| Compound | System | Theory | Remark | Shortest bond from adsorbate N to surface Ir [Å] |
|---|---|---|---|---|
| ZrCp(NMe2)3 adsorbed on bare Ir(111) | molecularly adsorbed at 0.98 per nm² | vdW-DF2 | at best metastable, as a reacted form is lower in r2SCAN+rVV10 | 2.28 |